Calculated properties

wurtzite Zn₀.₆₇Mg₀.₃₃O:Si with 2.08% cation-site substitution and 2.08% of cation sites vacant for charge compensation, stress-free, Zn₃₀Mg₁₆SiO₄₈ SQS supercell, one configuration | r²SCAN (remark: the same calculation in r2SCAN+rVV10 missed its lab check) | optical permittivity perpendicular to c: 3.58 | optical permittivity along c: 3.64
wurtzite-type GaN with lithium substituted on 8.33% and titanium on 16.7% of the cation sites, stress-free, Ga₃₆Ti₈Li₄N₄₈ SQS supercell, one configuration | r2SCAN+rVV10 (remark: this method missed its lab check) | optical permittivity perpendicular to c: 5.90 | optical permittivity along c: 6.09
wurtzite ZnO:Zr with 4.17% cation-site substitution and 4.17% of cation sites vacant for charge compensation, stress-free, Zn₄₄Zr₂O₄₈ SQS supercell, one configuration | r²SCAN (remark: the same calculation in r2SCAN+rVV10 missed its lab check) | optical permittivity perpendicular to c: 4.22 | optical permittivity along c: 4.29
wurtzite ZnO:Zr with 2.08% cation-site substitution and 2.08% of cation sites vacant for charge compensation, stress-free, Zn₄₆ZrO₄₈ SQS supercell, one configuration | r²SCAN (remark: the same calculation in r2SCAN+rVV10 missed its lab check) | optical permittivity perpendicular to c: 4.29 | optical permittivity along c: 4.35
wurtzite Zn₀.₆₇Mg₀.₃₃O:Sc with 12.5% cation-site substitution and 6.25% of cation sites vacant for charge compensation, stress-free, Zn₂₃Mg₁₆Sc₆O₄₈ SQS supercell, one configuration | r2SCAN+rVV10 (remark: this method missed its lab check) | optical permittivity perpendicular to c: 3.53 | optical permittivity along c: 3.59
wurtzite ZnO:Sc with 8.33% cation-site substitution and 4.17% of cation sites vacant for charge compensation, stress-free, Zn₄₂Sc₄O₄₈ SQS supercell, one configuration | r2SCAN+rVV10 (remark: this method missed its lab check) | optical permittivity perpendicular to c: 4.12 | optical permittivity along c: 4.16
AlN in the wurtzite structure with 25% Mg and 25% Zr cation substitution and with doped and dopant-free cation planes alternating along c, Al₂₄Mg₁₂Zr₁₂N₄₈ supercell, zero stress | r2SCAN+rVV10 (remark: this method missed its lab check) | optical permittivity perpendicular to c: 5.39 | optical permittivity along c: 5.55
wurtzite-type ZnO with sodium substituted on 8.33% and boron on 8.33% of the cation sites, stress-free, Zn₄₀Na₄B₄O₄₈ SQS supercell, one configuration | PBEsol (remark: the same calculation in r2SCAN+rVV10 missed its lab check) | optical permittivity perpendicular to c: 4.61 | optical permittivity along c: 4.68
wurtzite GaN with Ca on 8.33% of the cation sites and Ti on 8.33% of the cation sites, (0001) film at 0% biaxial strain, one quasi-random Ga40Ca4Ti4N48 cell | LDA (remark: the same calculation in r2SCAN+rVV10 missed its lab check) | optical permittivity perpendicular to c: 6.16 | optical permittivity along c: 6.43